Calculated properties

GeRuS [Pmn2$_1$] by r2SCAN => volume 15.9 Å³ per atom
K$_3$Na$_3$SnI$_8$ [R-3m] by r2SCAN+rVV10 => unsigned quadrupole coupling constant (QCC) of Na 0.171 MHz, Na NQR frequency ν$_{NQR}$ (highest line) 0.086 MHz, tin electric field gradient (V$_{zz}$) 0.46 ×10²¹ V/m², Sn-site field-gradient asymmetry parameter 0.00
Sr6CdSn(BO3)6 [R-3] by r2SCAN shifted to the HSE06 gap => n$_o$(589 nm) 1.74, refractive index at 589 nm for light polarized along c 1.75
RhCuZnGa [Pmmm] by r2SCAN => average Bader volume of Rh 16.7 Å³, average Bader volume of Cu 12.2 Å³, average Bader volume of Zn 11.3 Å³, average Bader volume of Ga 12.3 Å³
MgHfNiRh [F-43m] by r2SCAN => ε$_2$^inter(0.5 eV) 65, ε$_2$^inter(0.75 eV) 43, ε$_2$^inter(1 eV) 18, ε$_2$^inter(1.25 eV) 12, ε$_2$^inter(1.5 eV) 8.7, ε$_2$^inter(2 eV) 8.3
La4O4Se2S [Amm2] by r2SCAN => Se 4p orbital occupancy per atom 4.3, DOS-weighted average of E − E$_{VBM}$ over occupied Se 4p states -2.08 eV, S 3p orbital occupancy per atom 4.8, DOS-weighted average of E − E$_{VBM}$ over occupied S 3p states -1.46 eV
Rh2S3 [R-3c] by r2SCAN => density-of-states mass of conduction electrons 3.7 m_0, effective DOS N$_c$ (T = 300 K) 1.8e+20 cm⁻³, gap to the next-higher conduction band 0.17 eV, hole mass 1.0 m_0, hole DOS effective mass 1.4 m_0, valence-band effective DOS at 300 K 3.9e+19 cm⁻³
Tl$_2$Ga$_2$Te$_3$ [C2/m] by r2SCAN+rVV10 => N_6s(E$_F$) of Tl in states/(eV·Tl atom) 0.002, N_6p(E$_F$) of Tl in states/(eV·Tl atom) 0.019, N_4s(E$_F$) of Ga in states/(eV·Ga atom) 0.009, N_4p(E$_F$) of Ga in states/(eV·Ga atom) 0.003, N_5s(E$_F$) of Te in states/(eV·Te atom) 0.001, N_5p(E$_F$) of Te in states/(eV·Te atom) 0.008
TaV8W3 [P3m1] by r2SCAN => theoretical energy gap including spin-orbit interaction 0.00 eV
KVTeO5 [P21/c] by r2SCAN => avg. Bader charge (K) 0.88 e, avg. Bader charge (V) 2.23 e, avg. Bader charge (Te) 2.45 e, avg. Bader charge (O) -1.11 e
Sc2MgZn2 [P4/mbm] by r2SCAN => C11 121 GPa, C12 39.4 GPa, C13 56.2 GPa, C33 94.4 GPa, C44 66.3 GPa, C66 52.1 GPa
Zr$_3$NiIr$_2$Ga$_3$ [P-62m] by r2SCAN => volume 16.6 Å³ per atom
Pd$_3$Cu$_4$Au [P4/mmm] by r2SCAN => intraband plasma frequency 5.76 eV, RMS Fermi velocity 8.34 ×10⁵ m/s, interconnect figure of merit ρλ 13.0 ×10⁻¹⁶ Ω m², minimum plasma frequency 5.67 eV, plasma frequency along the direction where it is highest 5.81 eV, ρ$_{0λ}$ along the best axis 12.4 ×10⁻¹⁶ Ω m²
C$_9$H$_{19}$O$_5$P [P-1] by r2SCAN+rVV10 => first-neighbor distance r(H–O) 0.97 Å, first-neighbor distance r(C–H) 1.09 Å, first-neighbor distance r(C–O) 1.42 Å, first-neighbor distance r(P–O) 1.51 Å
Rb3Tl2Br5 [C2/m] by r2SCAN+rVV10 shifted to the HSE06 gap => RI at 589 nm (41° from the c axis) 1.87, refractive index at 589 nm for light polarized at 11° to a 1.88, b-axis refractive index at 589 nm 1.89
YCo$_6$As$_4$ [P-6m2] by r2SCAN => product of resistivity and electron mean free path along the least favourable axis 86.5 ×10⁻¹⁶ Ω m²